compound	case	method	remark	result
bare Mo(110)	bis(cyclopentadienyl)dihydridomolybdenum adsorbed on a full inhibitor layer of acetic acid (bound by AcOH → C2H3O* + O* + ½ H2; 3.9 per nm²), 1.54 nm² cell	transition-state theory on rev-vdW-DF2//r²SCAN+rVV10	not checked against measurements; with estimated vibrations	Arrhenius activation energy for molecular desorption (250 °C) 0.59 eV; lg(k$_{des}$/s⁻¹), molecular desorption, T = 150 °C 10.0; lg(k$_{des}$/s⁻¹), molecular desorption, T = 250 °C 11.3; lg(k$_{des}$/s⁻¹), molecular desorption, T = 350 °C 12.2
pristine cubic TaN(100), distorted	reaction [C6H5N]H* + Hf(NMe2)4 → [C6H5N]Hf(NMe2)3* + HNMe2 (Hf(NMe2)4 = tetrakis(dimethylamido)hafnium) at a full inhibitor layer of aniline (bound by aniline → C6H6N* + ½ H2; 3.9 per nm²), supercell area of 1.54 nm²	optB88-vdW//r²SCAN+rVV10	not checked against measurements; from a constrained structure, not a true saddle; its electronic state is in doubt; the ideal slab's distortion is peculiar to this cell	E$_{TS}$ relative to the separated reactants 3.65 eV; activation barrier from the adsorbed state 4.62 eV